DFT results

CsTmZnTe$_3$ (space group Cmcm), Tm-on-Zn antisite defect, in the growth that favours it most / r2SCAN+rVV10 with HSE06 band edges (remark: further charges may be stable) / defect formation energy with E$_F$ halfway between the VBM and CBM: 1.22 eV
PdB2O4 (space group I-42d), Pd vacancy, site 4a at 0 0 0, in the growth that favours it most / r2SCAN with HSE06 band edges (remark: further charges may be stable) / defect formation energy with E$_F$ halfway between the VBM and CBM: 2.15 eV
zircon-type ScAsO$_4$, O self-interstitial, in the growth that favours it most / r2SCAN with HSE06 band edges (remark: further charges may be stable) / defect formation energy with E$_F$ halfway between the VBM and CBM: 3.32 eV
BaGaAlTe$_4$ (space group P4/nbm), interstitial H atom, in the growth that favours it most / r2SCAN+rVV10 with HSE06 band edges / defect formation energy with E$_F$ halfway between the VBM and CBM: 1.71 eV
YSbS3 (space group P21/m), interstitial H, in the growth that favours it most / r2SCAN+rVV10 with HSE06 band edges / defect formation energy with E$_F$ halfway between the VBM and CBM: 0.90 eV
Al₂BiSe₄ (space group P4/nnc), fluorine-for-selenium substitution (F(Se)), growth conditions giving the lowest defect formation energy / r2SCAN+rVV10 with HSE06 band edges (remark: further charges may be stable) / defect formation energy with E$_F$ halfway between the VBM and CBM: 1.42 eV
ZnTaO$_3$F (space group P$\bar{1}$), F-on-O antisite defect, site 2i at 0.21 0.38 0.9, in the growth that favours it most / r2SCAN with HSE06 band edges (remark: further charges may be stable) / defect formation energy with E$_F$ halfway between the VBM and CBM: -0.34 eV
SrCu2GeS4 (space group P3221), N on S's site, site 6c at 0.1 0.77 0.5, in the growth that favours it most / r2SCAN with HSE06 band edges / defect formation energy with E$_F$ halfway between the VBM and CBM: 2.18 eV
stannite Ag$_2$CdSnS$_4$, Sb substituting for Sn, in the growth that favours it most / r2SCAN+rVV10 with HSE06 band edges / defect formation energy with E$_F$ halfway between the VBM and CBM: 0.60 eV
ferroelectric LiTaO$_3$ (space group R3c), interstitial Cl atom, in the growth that favours it most / r2SCAN with HSE06 band edges / defect formation energy with E$_F$ halfway between the VBM and CBM: 5.50 eV
Ag2PO3F (space group C2/c), Ag vacancy, site 4a at 0 0 0, in the growth that favours it most / r2SCAN with HSE06 band edges (remark: further charges may be stable) / defect formation energy with E$_F$ halfway between the VBM and CBM: 0.49 eV
C$_{16}$H$_{12}$K$_2$O$_6$ (space group P2$_1$/c), F substituting for O, site 4e at 0.08 0.66 0.32, in equilibrium with the phases into which the crystal would decompose / r2SCAN+rVV10 with HSE06 band edges / defect formation energy with E$_F$ halfway between the VBM and CBM: 1.99 eV
alpha-SnO (space group P4/nmm), N substituting for O, in the growth that favours it most / r2SCAN+rVV10 with HSE06 band edges / defect formation energy with E$_F$ halfway between the VBM and CBM: 1.27 eV
MgCd4Te5 (space group R3m), Te vacancy, site 3a at 0 0 0.55, in the growth that favours it most / r2SCAN+rVV10 with HSE06 band edges (remark: further charges may be stable) / defect formation energy with E$_F$ halfway between the VBM and CBM: 1.67 eV
zinc-blende InAs (space group F$\bar{4}$3m), P substituting for As, in the growth that favours it most / r2SCAN+rVV10 with HSE06 band edges / defect formation energy with E$_F$ halfway between the VBM and CBM: 0.04 eV
Y2(CN2)3 (space group C2/m), interstitial Li, in equilibrium with the phases into which the crystal would decompose / r2SCAN with HSE06 band edges / defect formation energy with E$_F$ halfway between the VBM and CBM: 0.01 eV
hexagonal BaAl$_2$O$_4$ (space group P6$_3$), interstitial H atom, in the growth that favours it most / r2SCAN with HSE06 band edges / defect formation energy with E$_F$ halfway between the VBM and CBM: 1.13 eV
RbZn$_4$(BO$_3$)$_3$ (space group P2/c), interstitial H atom, in the growth that favours it most / r2SCAN with HSE06 band edges / defect formation energy with E$_F$ halfway between the VBM and CBM: 0.61 eV
ordered Ge$_{0.25}$Si$_{0.75}$ (space group P$\bar{4}$m2), Ge-site vacancy, in the growth that favours it most / r2SCAN with HSE06 band edges / defect formation energy with E$_F$ halfway between the VBM and CBM: 3.78 eV
orthorhombic inverse perovskite Sr$_3$SiO, Cl substituting for O, in the growth that favours it most / r2SCAN+rVV10 with HSE06 band edges / defect formation energy with E$_F$ halfway between the VBM and CBM: 1.42 eV
Rb$_2$K$_2$OI$_2$ (space group I4/mmm), O-site vacancy, in the growth that favours it most / r2SCAN+rVV10 with HSE06 band edges (remark: further charges may be stable) / defect formation energy with E$_F$ halfway between the VBM and CBM: 0.07 eV
witherite (BaCO$_3$) (space group Pnma), K substituting for Ba, in the growth that favours it most / r2SCAN with HSE06 band edges (remark: further charges may be stable) / defect formation energy with E$_F$ halfway between the VBM and CBM: -0.75 eV
half-Heusler HfCoSb, Te substituting for Sb, in the growth that favours it most / r2SCAN with HSE06 band edges (remark: further charges may be stable) / defect formation energy with E$_F$ halfway between the VBM and CBM: 0.03 eV
ordered In$_{0.5}$Ga$_{1.5}$O$_3$ (space group P$\bar{1}$), In-site vacancy, in the growth that favours it most / r2SCAN with HSE06 band edges / defect formation energy with E$_F$ halfway between the VBM and CBM: 5.86 eV
ordered In$_{0.5}$Al$_{0.5}$N (space group Pna2$_1$), Sn substituting for In, in equilibrium with the phases into which the crystal would decompose / r2SCAN with HSE06 band edges / defect formation energy with E$_F$ halfway between the VBM and CBM: -0.43 eV
K$_2$AgSbS$_4$ (space group Pnn2), Sm substituting for Ag, site 2a at 0 0 0.51, in the growth that favours it most / r2SCAN+rVV10 with HSE06 band edges (remark: further charges may be stable) / defect formation energy with E$_F$ halfway between the VBM and CBM: 2.68 eV
Ag$_{10}$Si$_3$S$_{11}$ (space group P$\bar{1}$), Ag-site vacancy, site 2i at 0.39 0.97 0.3, in the growth that favours it most / r2SCAN with HSE06 band edges / defect formation energy with E$_F$ halfway between the VBM and CBM: -0.19 eV
In3GaP4 (space group P-43m), interstitial H, in the growth that favours it most / r2SCAN with HSE06 band edges / defect formation energy with E$_F$ halfway between the VBM and CBM: 1.64 eV
Li$_5$TlO$_4$ (space group P4$_2$/nmc), O self-interstitial, in the growth that favours it most / r2SCAN with HSE06 band edges / defect formation energy with E$_F$ halfway between the VBM and CBM: 2.11 eV
SrTiO$_3$ (space group P4mm), O-site vacancy, site 1b at 0.5 0.5 0.02, in the growth that favours it most / r2SCAN with HSE06 band edges (remark: further charges may be stable; By its imaginary polar vibration the perfect crystal would distort at 0 K, and these numbers are for the undistorted form) / defect formation energy with E$_F$ halfway between the VBM and CBM: -2.96 eV
wolframite-type MgMoO4 (space group P2/c), interstitial H, in the growth that favours it most / r2SCAN with HSE06 band edges (remark: further charges may be stable) / defect formation energy with E$_F$ halfway between the VBM and CBM: -0.68 eV
NaW$_2$O$_5$(AsO$_4$) (space group P2$_1$2$_1$2$_1$), O-site vacancy, site 4a at 0.1 0.75 0.2, in the growth that favours it most / r2SCAN with HSE06 band edges (remark: further charges may be stable) / defect formation energy with E$_F$ halfway between the VBM and CBM: -0.36 eV